Computed values

[HSE06 hybrid DFT] InCr3S5 (C2/m, No. 12): calculated band gap E_g = 1.68 eV
[r²SCAN shifted to the HSE06 gap] Rb2NaNp3O12 (R-3m, No. 166): calculated excess of the optical onset over the energy gap = 0.30 eV, direct absorption onset at α = 10 μm⁻¹ = 3.28 eV, direct contribution to the absorption coefficient at 589 nm = 0.00 per μm, η_max of an ideal 0.5 μm thick solar cell (direct transitions only) = 4.9 %
[r2SCAN meta-GGA] VNi4Al5 (P4/mmm, No. 123): bulk resistivity times mean free path along the axis where the product is largest = 30.9 ×10⁻¹⁶ Ω m²
[r²SCAN+rVV10] CuAu2InTe4 (I-42m): perceptual lightness L* = 54, a* coordinate in CIELAB color space = -5, CIE b* = -4, chroma C* = 6
[r2SCAN meta-GGA] CuScSe2 (C2/m, No. 12): average QTAIM charge of Cu = 0.41 e, average QTAIM charge of Sc = 1.77 e, average QTAIM charge of Se = -1.09 e
[r²SCAN+rVV10] NaScTe2 (R-3m, No. 166): E_f = -1.41 eV per atom
[r2SCAN meta-GGA] V4C2SbAs (P-6m2): max. atomic-sphere spin moment m_s = 0.66 μB
[r²SCAN+rVV10 shifted to the HSE06 gap] Sn2SiSe4 (P21/m, No. 11): n(589 nm) nearly ⊥ bc = 3.55, refractive index at 4° from [001] at a wavelength of 589 nm = 3.78, index of refraction along b at a wavelength of 589 nm = 4.14